Compound  Symmetry  Theory  Remark  Highest phonon wavenumber at q = 0 (without LO–TO splitting) [cm⁻¹]
Cu2Cd2PSb  No. 160  PET-OMat-S (machine-learned potential)  without LO-TO splitting  251
Hf3V2C3N2  No. 139  r2SCAN  without LO-TO splitting  720
BaHSeI  No. 186  PBEsol  without LO-TO splitting  2342
In3BAl2Sb6  Pmm2  PET-MAD-S 1.6 (machine-learned potential)  without LO-TO splitting  503
FeIr4Al3  No. 123  HSE06  without LO-TO splitting  418
Rh7Cd  Fm-3m  PBEsol  without LO-TO splitting  262
Pd4Ag5  No. 71  MACE-MPA-0 (machine-learned potential)  without LO-TO splitting  159
PdAgGa2  No. 123  HSE06  without LO-TO splitting  179
VNi6Si  No. 123  MACE-MPA-0 (machine-learned potential)  without LO-TO splitting  281
MnNiF6  No. 148  MACE-MPA-0 (machine-learned potential)  without LO-TO splitting  585
ZrAgGe2  P4/nmm  PET-MAD-S 1.6 (machine-learned potential)  without LO-TO splitting  210
Pb7SSe5Te  No. 160  PET-OMAD-S (machine-learned potential)  without LO-TO splitting  194
WAs2  No. 205  PET-MAD-S 1.6 (machine-learned potential)  without LO-TO splitting  200
V2MoTiN4  No. 187  PBEsol  without LO-TO splitting  629
La2SbTe  No. 227  PET-MAD-S 1.6 (machine-learned potential)  without LO-TO splitting  137
BaPbGe2O6  No. 225  WC  without LO-TO splitting  712